Calculated properties

Formula & Space group & Method & Result \\
\hline
Te₂SeSO₈ & No. 8 & GGA-PBEsol & calculated VBM–CBM gap 2.75 eV \\
VO2 & Fm-3m & WC & total magnetic moment per atom 0.33 μB/atom \\